Within LDA, HfZrS3Te (space group P3m1) is found to have a density of electronic states g(E) within roughly 0.4 eV on either side of the Fermi level of 0.220 states/eV per atom.

ordered In0.8Ga0.2As(11-20) surface (space group R3m, #160) (slab thickness = 6.4 Å) was studied in r2SCAN (remark: doubtful: it includes the strain energy of another functional's geometry), where its surface energy per unit area equals 0.61 J/m2.

Within PBE+D3(BJ), InGaSe3 (space group R3m, #160) is found to have a mean atomic volume of 25.4 A^3/atom.

Li3NbTe2S2 (space group Cmm2, #35) was studied in TPSS, where its me* equals 1.57 mₑ.

A two-dimensional (2D) nanosheet of ordered In0.5Ga0.5Se (space group P-3m1, #164) (layer count 1) was studied in HSE06 (remark: doubtful), where its ionization energy equals 6.56 eV.

Within PBE, ordered Zr0.5Ti0.5NbN2 (space group C2/m, #12) is found to have a theoretical band-gap energy of 0.00 eV.

Within LDA, a sheet of BiSb3Se3Te3 (space group Cm) (2 layers) (remark: doubtful) is found to have an electron affinity χ of 4.43 eV.

A neutral P interstitial in zinc-blende GaP (space group F-43m) (32-atom cell, Ga-rich) was studied in PBEsol (remark: doubtful: it includes the strain energy of another functional's geometry), where its defect formation energy equals 4.59 eV.